Ni2P (space group Fm-3m) | PBEsol | electronic density of states near the Fermi level (within about 0.2 eV) 0.808 states/eV per atom | mean Fermi velocity ⟨v_F⟩ 4.505 10⁵ m/s | directionally averaged bare plasma frequency 6.744 eV | direction-averaged ρλ 5.755 10⁻¹⁶ Ω m²
tetragonal Rb2CdF2Br2 (space group I4/mmm, #139) | B3LYP+SOC | calculated lowest direct band-gap energy E_dir 4.567 eV | G_H 9.33 GPa | E_VRH 23.53 GPa | elastic constant C11 40.82 GPa | elastic constant C12 23.67 GPa | elastic constant C13 5.45 GPa
GdHBr2 (space group P63/mmc), on the lattice of ErHBr2 | rVV10 (remark: without LO-TO splitting) | highest Γ-point phonon frequency 1139 1/cm
Ca2V2O7 (space group P-1), -1.5% uniaxial strain along [010] | r2SCAN | low-frequency dielectric constant 13.5